First-principles data

* In4AlP2As3 [P1], neutral In vacancy (site 2 of 4), 30-atom cell: r2SCAN (remark: doubtful: the moment doesn't fit the electron count, so bands are partly filled on this k-mesh) net magnetic moment of the simulation cell (spin only) 1.204 μB, maximum spin magnetic moment on a single atom 0.365 μB
* Ti2IrGe2 [C2/m], (001) surface, 8.4 Å film: TM calculated E_g 0.00 eV
* cerium diphosphide [No. 14], (010) facet, 6.2 Å thick: BEEF-vdW average DOS within approximately ±0.2 eV of the Fermi level 1.576 states/eV per atom, spin polarisation near the Fermi level 75.98 %, maximum spin magnetic moment on a single atom 0.663 μB
* FeNi2Rh [No. 123], neutral Rh-on-Fe antisite defect (RhFe), 32 atoms per supercell, pure elements as reference: PET-OMat-S (machine-learned potential) defect formation enthalpy ΔH_f 0.66 eV
* Ba6HgIn3Zn2 [No. 71]: r2SCAN bulk modulus K 24 GPa
* Cl2Hg3Se2 [No. 199], As on the Se site (AsSe), 1/8 substitution: PBEsol net magnetic moment of the simulation cell (spin only) 0.998 μB, maximum spin magnetic moment on a single atom 0.226 μB
* LaPtSbO6 [P312], (11-20) surface, 10.5 Å film: HSE06 calculated minimum direct band gap 2.407 eV
* AlHf2Nb [No. 63], (010) facet, 9.9 Å thick: r2SCAN average DOS within approximately ±0.2 eV of the Fermi level 1.128 states/eV per atom
* ordered Zr0.5Ti0.5PtSi [No. 115]: HSE06 a-axis lattice constant 4.222 angstrom, cell parameter along the c axis 5.975 angstrom
* CrCoPt2 [P4/mmm]: r2SCAN (remark: doubtful: the cell isn't fully relaxed) calculated E_g 0.00 eV
* AgSr2, (101) film, thickness ~10 Å, In replacing the outermost Sr atoms: SOGGA work function φ 3.15 eV
* B4HfN4Sn7 [No. 8]: PBEsol atomic volume 16.2 Å³ per atom
* AsBiK4Na2 [No. 187], Te on the As site (TeAs), 1/4 substitution: PBEsol (remark: doubtful) net magnetic moment of the simulation cell (spin only) 0.235 μB, maximum spin magnetic moment on a single atom 0.007 μB
* BaIn2Ir [No. 63], (001) facet, 12.1 Å thick: PBEsol average DOS within approximately ±0.2 eV of the Fermi level 0.574 states/eV per atom
* SrPtAuIn [R3m], Sn substituting for In, 1 in 8: PBEsol (remark: doubtful: the average over energy may be far from the value at the Fermi level itself, and can even change the other way) average DOS within approximately ±0.4 eV of the Fermi level 0.409 states/eV per atom
* ordered Hf0.8Zr0.2S0.8Se1.2 [No. 8], sheet, 1-layer: r²SCAN+rVV10+SOC calculated minimum direct band gap 0.956 eV
* Ni3Ta2 [No. 129], (100) facet, 9.4 Å thick: PBEsol surface energy 3.18 J m⁻²
* ordered Mg0.5Zn0.5Ga3 [No. 123]: HSE06 average DOS within approximately ±0.4 eV of the Fermi level 0.330 states/eV per atom
* CaSe4Y2 [No. 74], (110) facet, 14.5 Å thick: PBEsol surface energy 0.44 J m⁻²
* KInH [R-3m], neutral In vacancy, 24-atom cell, from the pure elements: HSE06 (remark: doubtful: it includes the strain energy of another functional's geometry) defect formation enthalpy ΔH_f 1.84 eV
* ordered Rb0.5K0.5AgTe [No. 164], (11-20) facet, 11.8 Å thick: r²SCAN+D4 ionization potential (IP) 4.48 eV
* ordered LaPd2Sb1.5As0.5 [No. 115]: r2SCAN a-axis lattice constant 4.654 angstrom, cell parameter along the c axis 10.25 angstrom
* CuGa2Zr6 [No. 157]: optPBE-vdW average DOS within approximately ±0.4 eV of the Fermi level 1.167 states/eV per atom
* ordered Si0.5Sn0.5 [No. 119]: HSE06 average DOS within approximately ±0.4 eV of the Fermi level 0.034 states/eV per atom